DFT results

Crystal & Space group & Case & Functional & Remark & Specific surface energy [J m-2] \\
\hline
Ba6Mg2In & Fmmm & (100) surface, 9.1 Å film & BLYP & doubtful: it includes the strain energy of another functional's geometry & 0.37 \\